amorphous In-Ga oxide (In:Ga = 1:2), O atom (bonded to 1 In and 2 Ga; 2.44 Å from the defect) at an O vacancy (charge 0; the missing O was bonded to 3 Ga; nearest metals Ga at 1.5 Å, In at 2.2 Å, Ga at 2.8 Å, Ga at 2.9 Å and Ga at 3.4 Å)
functional: HSE06 on r2SCAN geometries
remark: such values missed their lab check; a learned potential made the glass
quadrupole coupling C_Q of ¹⁷O: -6.06 MHz

a-GaZnO (Ga:Zn = 1:1), O atom (bonded to 1 Ga and 3 Zn at 1.90 to 1.98 Å), no defects, quench #6
functional: HSE06 on r2SCAN geometries
remark: such values missed their lab check; a learned potential made the glass
quadrupole coupling C_Q of ¹⁷O: 2.82 MHz